Simulation summary

AlAs [F-43m], tensile axis ∥ [211], all other σij = 0 by DFT-r2SCAN => distance between the Al-As neighbours that the load stretches most (at 0% tensile strain) 2.457 Å, distance between the Al-As neighbours that the load stretches most (at 1% tensile strain) 2.468 Å, distance between the Al-As neighbours that the load stretches most (at 2.5% tensile strain) 2.485 Å, distance between the Al-As neighbours that the load stretches most (at 5% tensile strain) 2.517 Å, distance between the Al-As neighbours that the load stretches most (at 7.5% tensile strain) 2.553 Å, distance between the Al-As neighbours that the load stretches most (at 10% tensile strain) 2.595 Å
hydroxylated α-Al2O3(0001) slab bearing 15.3 bridging OH per square nanometer of surface, band of the symmetric Si-C stretch of CH3 bonded to Si (one mode per cell) at the reacting site before the step O-SiMe3* + ZnEt2 → O-ZnEt* + SiMe3Et (earlier: SiMe3(NMe2) binds at O-H and loses NMe2 as HNMe2), lateral cell size 1.4 nm² by DFT-PBEsol (remark: such values missed their lab check in r2SCAN+rVV10) => harmonic wavenumber 620 cm-1
2H-phase WS2 (P63/mmc) with 6.25% substitution of F for S (dopant density 2.3×10²¹ cm⁻³), bulk layered material, dopants in the neutral charge state, periodically repeated, pristine-host r2SCAN+rVV10 cell, Cs (m) point symmetry at the dopant site, without SOC by LAK on r²SCAN+rVV10 geometries (remark: not checked against measurements; another form is close in energy, and other methods may prefer it) => share of the conduction band edge on F 2.0 %, spin splitting of the conduction band edge (minority minus majority) -0.024 eV
wurtzite GaN [P63mc], Si on Ga's site next to interstitial F, charge 0, Cs symmetry, local vibrational mode: the 9th highest of 10 found about its light atoms, in a phonon gap by DFT-r2SCAN (remark: its lab check passed, but had no case like this; further local modes may be missing) => isotope shift of the harmonic wavenumber (³⁰Si in place of ²⁸Si at the defect's Si) -3.3 cm-1
Ru(0001) (clean), band of the Ti-N stretch of N bonded to two C and Ti (one mode per cell) at the reacting site after the step Ti(NMe2)4 → Ti(NMe2)3* + NMe2*, lateral cell size 1.0 nm² by r²SCAN+rVV10 (remark: such values missed their lab check in r2SCAN+rVV10; the product may have lower forms) => harmonic wavenumber 561 cm-1, harmonic wavenumber with D in place of H 510 cm-1
C-type Y2O3, Y-site Ge complexed with Y-site Ge (Ge_{Y}–Ge_{Y}), charge -2, on the Y site with 6 O at 2.25 to 2.33 Å and the Y site with 6 O at 2.28 Å, atom: Ge with 3 O at 1.86 to 2.10 Å, part of the defect by PBEsol ΔSCF on r²SCAN geometries (remark: such values missed their lab check) => core-level Ge 2p binding-energy shift (relative to Ge on Y's site at charge +1) -2.37 eV
W_Ni substitutional defect in amorphous Ni50Zr50, average over sites by DFT-r2SCAN (remark: not checked against measurements; a learned potential made the glass; only 2 sites gave a value) => substitution energy (against bulk W and bulk Ni) 1.88 eV
reaction Al(CH3CH(CH2)CH3)2(Me-amd)* → Al(CH3CH(CH2)CH3)(Me-amd)* + CH3CH(CH2)CH3* on Al/Cu-terminated η2-CuAl(001) (axes b < c < a), Me-amd: N,N'-dimethylacetamidinate by rev-vdW-DF2 => Al-C distance in the transition state (breaking bond) 2.50 Å, magnitude of the transition state's imaginary frequency (rigid slab) 58 cm-1, net Bader charge on the adsorbate in the transition state -0.49 e, zero-point correction to the forward barrier 0.00 eV
InAlP2 [P-4m2], Nb on In's site by DFT-HSE06 => zero phonon line (electron capture at charge +1) 1.40 eV, relaxation energy (electron capture at charge +1) 0.16 eV, mean phonon energy (electron capture at charge +1) 39 meV, lower bound on the Huang Rhys factor (electron capture at charge +1) 4.1, classical barrier to nonradiative capture (electron capture at charge +1) 2.40 eV, emission peak if radiative (electron capture at charge +1) 1.24 eV
gas-phase ion-pair formation e⁻ + LaCp2(SH) → LaCp2⁺ + SH⁻ + e⁻ by r²SCAN-D4//ωB97X-D3(BJ) (remark: not checked against measurements) => thermochemical threshold energy at 0 K 6.42 eV
diamond-cubic Ge [Fd-3m], Pd on Ge's site, net spin 0 μB at charge 0 and 1 μB at charge -1 by HISS (remark: the spin is unsure; such values missed their lab check) => emission width at 0 K (electron capture at charge 0) 0.07 eV
H-covered Ge(001)-2×1, reaction GeH3SiH3(g) + H* → GeH3* + SiH4(g) (exchange with a surface group; the two bonds swap partners) at a surface Sn atom next to Ge, 2.56 nm² slab cell by ωB97M-V//r²SCAN+rVV10 (remark: not checked against measurements; the path's product lies well above the lowest) => reaction energy (from the separated reactants to the separated products) 0.71 eV, reaction energy (from the separated reactants to the adsorbed products, before desorption) 0.52 eV, desorption energy of the gaseous product 0.19 eV
amorphous InGaZnO4, Ga atom (bonded to 4 O; 3.84 Å from the defect) at interstitial H (charge -1; as H on metal; nearest metals Zn at 1.6 Å, In at 1.9 Å, Zn at 2.5 Å, Ga at 3.5 Å and Ga at 3.5 Å) by HSE06 on r²SCAN geometries (remark: such values missed their lab check; a learned potential made the glass; usually not the lowest form at this charge) => quadrupole coupling C_Q of ⁷¹Ga -19.3 MHz
SiO2 (amorphous, OH coverage 4.1 nm⁻²), reaction O-H* + O-B(OiPr)2* → (O)2B(OiPr)* + iPrOH (later ligand exchange; following O-H* + B(OiPr)3 → O-B(OiPr)2* + iPrOH; the grafted B is bonded to one O of the surface), periodic cell with a 1.45 nm² cross section by transition-state theory on HSE06-D3(BJ)//r²SCAN+rVV10 (remark: r2SCAN+rVV10 missed its lab check on barriers; one patch of a glass that a learned potential made; the products lie above the transition state) => log10 of the rate constant of crossing the barrier in s⁻¹ (100 °C) 0.7, log10 of the rate constant of crossing the barrier in s⁻¹ (200 °C) 3.1, log10 of the rate constant of crossing the barrier in s⁻¹ (300 °C) 4.7, log10 of the rate constant of crossing the barrier in s⁻¹ (400 °C) 5.8
TiAl3 [I4/mmm], antisite mixing between the sublattices, D0₂₂, LRO parameter 0.89 on a scale from 0 (random) to 1 (ordered), ferromagnetic initial moments by DFT-PBEsol (remark: relaxed without spin) => typical distance from Ti to the nearest Ti 3.81 Å, typical distance from Ti to the nearest Al 2.70 Å, typical distance from Al to the nearest Al 2.71 Å
amorphous phase of In-Ga-Zn-O with 1:2:1 cation stoichiometry, O atom (neighbours Ga at 1.88 Å (which has 4 O), Zn at 2.00 Å (4 O), Zn at 2.06 Å (4 O), In at 2.37 Å (7 O)), non-defective cell, melt-quench realization 5 by LAK ΔSCF on r²SCAN geometries (remark: not checked against measurements; a learned potential made the glass) => core-level O 1s binding-energy shift (relative to its element's mean in the defect-free film) -0.30 eV